formula, case, method, remark, result
"bare Si(001)-(2×1) surface, biaxial strain −1.5%", "reaction Si2H6(g) → SiH3* + SiH3* (dissociative adsorption; the two halves go to facing atoms of two dimer rows) at whichever two nearby dimer atoms give the lowest path (bare Si and bare Si), 2.29 nm² cell", HSE06-D3(BJ)//r2SCAN+rVV10, "r2SCAN+rVV10 missed its lab check on barriers; a state with two lone dangling bonds may have a lower, spin-polarized form", "activation energy with respect to the adsorbed reactant 0.45 eV; ETS relative to separated reactants -0.39 eV; reverse activation energy 1.89 eV; Ea,overall (largest energy increase from any state to a later one) 0.45 eV"
a-SiO2 with 4.1 F/nm², "reaction F* + SiMe3(NMe2) → NMe2* + SiMe3F (SiMe3(NMe2) = (dimethylamino)trimethylsilane), 1.45 nm² cell", HSE06-D3(BJ)//r2SCAN+rVV10, r2SCAN+rVV10 missed its lab check on barriers; one patch of a glass that a learned potential made; the slab has a lower form, energy barrier with respect to the adsorbed state 1.23 eV; ETS relative to the separated reactants 0.47 eV